the gas-phase dissociation Si(NMe2)2(OH) → Si(NMe2)2 + OH
functional: ωB97M-V//ωB97X-D3(BJ)
remark: not checked against measurements
energy required to break the bond at T = 0 K: 3.32 eV

gas-phase reaction W(C6H6)(CO)3 → W(C6H6)(CO)2 + CO
functional: a collision-limit estimate on CCSD(T)//PBE0-D3(BJ)
remark: not checked against measurements; a ground state's spin is unsure
common logarithm of an upper bound on the high-pressure-limit rate constant in s⁻¹ at 200 °C: -8.1
common logarithm of an upper bound on the high-pressure-limit rate constant in s⁻¹ at 300 °C: -3.5
common logarithm of an upper bound on the high-pressure-limit rate constant in s⁻¹ at 400 °C: -0.3

the gas-phase ion-pair formation e⁻ + InMe(nPr) → In(nPr)⁺ + CH3⁻ + e⁻
functional: ωB97M-V//ωB97X-D3(BJ)
remark: not checked against measurements
thermochemical onset at 0 K: 8.02 eV

the gas-phase dissociative electron attachment e⁻ + Bi(vinyl)3 → Bi(vinyl)2 + C2H3⁻
functional: PBE0-D3(BJ)//ωB97X-D3(BJ)
remark: not checked against measurements
thermochemical onset at 0 K: 1.80 eV

the gas-phase reaction MoOCl4 + HOSiH2OSiH2OH → Mo(OSiH2OSiH2OH)(OH)Cl4, second reactant: a molecular model of a pair of neighbouring silanols; surface modeled: silica
functional: transition-state theory with Eckart tunneling on PW6B95-D3(BJ)//ωB97X-D3(BJ) (ωB97X-V for some structures)
remark: not checked against measurements; a proton relay through the neighboring OH wasn't searched, and can be far lower
log10 k_HPL at 100 °C (k in cm³/molecule/s): -27.5
log10 k_HPL at 200 °C (k in cm³/molecule/s): -25.1
log10 k_HPL at 300 °C (k in cm³/molecule/s): -23.5
log10 k_HPL at 400 °C (k in cm³/molecule/s): -22.4

bare (10-10) face of AlN, Si atom (bonded to 2 H and 2 Cl) of intact adsorbed SiH2Cl2, coverage 1.08 × 10¹⁴ cm⁻²
functional: PBEsol ΔSCF on r2SCAN+rVV10 geometries
remark: its lab check passed, but had no case like this; at best metastable, as a reacted form is lower; less sure, as electrons probably drifted into a level that the hole pulls down
binding energy E_b of the silicon 2p3/2 level with respect to the vacuum level of the surface without adsorbates (calibrated to one measured line): 108.19 eV

gas-phase reaction Co(CH2CHCH2)(CO)3 → Co(CH2CHCH2)(CO)2 + CO
functional: a collision-limit estimate on ωB97M(2)//PBE0-D3(BJ) with Lindemann falloff
remark: not checked against measurements
log10 of the upper limit to the rate constant in s⁻¹ at 300 °C in 100 Pa of N2: 3.6

gas-phase reaction [Pb(OMe)2]2 → 2 Pb(OMe)2
functional: PBE0-D3(BJ)
remark: not checked against measurements
enthalpy of dissociation at 298 K: 166.4 kJ mol⁻¹
reaction entropy change at 298 K, 1 bar: 196 J/(mol K)